Simulation summary

Within r2SCAN-D4//ωB97X-D3(BJ), the gas-phase dissociative electron attachment e⁻ + CH2BrI → CH2Br + I⁻ (remark: not checked against measurements) is found to have a minimum energy thermochemically required for the reaction at 0 K of -1.03 eV. Within r2SCAN+rVV10, polar orthorhombic (Pca21) HfO2 with Mo on 6.25% of the cation sites and compensating vacancies on 3.12% of the cation sites (stress-free, one quasi-random Hf29Mo2O64 cell) is found to have a Bader charge of Mo (average) of 2.85 e, a Bader charge of Hf (average) of 2.73 e and a Bader charge of O (average) of -1.32 e.